With DFT-PBEsol, we obtain for ZnPd₆Mo (P4/mmm, #123) a density of states within about 0.2 eV of the Fermi energy of 0.556 states/eV per atom, a polycrystalline shear modulus in the Voigt-Reuss-Hill approximation of 89.00 GPa, a Young's modulus (Voigt–Reuss–Hill average) of 233.6 GPa, an elastic stiffness constant C11 of 293.1 GPa, an elastic stiffness constant C12 of 171.1 GPa and an elastic stiffness constant C13 of 165.0 GPa.

With DFT-r2SCAN, we obtain for CaLaCu (Cmcm) a density of states within about 0.2 eV of the Fermi energy of 0.936 states/eV per atom.

Calculations on CdNaCs₂F₆ (Fm3̄m, #225) (+3.6% biaxial strain in the (001) plane) with DFT-r2SCAN yield a density of states within about 0.2 eV of the Fermi energy of 0.879 states/eV per atom, a strain energy per atom of 9.126 meV/atom and a half-trace of the in-plane stress tensor (compression negative) of 2.127 GPa.

With WC, we obtain for Ti2TaNbN4 (P3m1) a density of states within about 0.2 eV of the Fermi energy of 0.417 states/eV per atom.

Calculations on Hf6TeSe3 (Amm2) (+1% biaxial strain in the (001) plane) with r2SCAN+D3(BJ) yield a density of states within about 0.2 eV of the Fermi energy of 0.331 states/eV per atom, a strain energy per atom of 3.537 meV/atom and a half-trace of the in-plane stress tensor (compression negative) of 2.492 GPa.

Calculations on AuLi4 (I4/mmm) (on the lattice of AuMg4) with r2SCAN+SOC yield a density of states within about 0.2 eV of the Fermi energy of 0.350 states/eV per atom.

Calculations on Sc2InN (R-3m) with DFT-r2SCAN yield a density of states within about 0.2 eV of the Fermi energy of 0.496 states/eV per atom, a ⟨vF⟩ of 4.738 10⁵ m/s, a free-carrier plasma energy averaged over all directions of 4.429 eV, a Drude ħω_p (ab-plane component) of 5.031 eV, a Drude ħω_p (c-axis component) of 2.868 eV and an orientationally averaged ρλ figure of merit of 13.25 10⁻¹⁶ Ω m².

With DFT-HSE06, we obtain for Zn₄In₃Pd (P4/mmm, #123) a density of states within about 0.2 eV of the Fermi energy of 0.246 states/eV per atom.